According to SevenNet-0 (machine-learned potential), MgSiN2 (R-3m) has an energy difference ΔE with respect to the Pna21 phase of 277.3 meV atom⁻¹.
According to PBEsol, stishovite (SiO2) has an energy difference ΔE with respect to the Pna21 phase of 61.95 meV atom⁻¹.
At the MACE-MPA-0 (machine-learned potential) level, LiGaO2 (P4/mmm, tetragonal) shows an energy difference ΔE with respect to the Pna21 phase of 225.1 meV atom⁻¹.